Computed values

With PET-OMat-S (machine-learned potential), we obtain for O₄SiZn₂ (I-42m) (remark: without LO-TO splitting) a highest optical phonon frequency at Γ of 867 1/cm.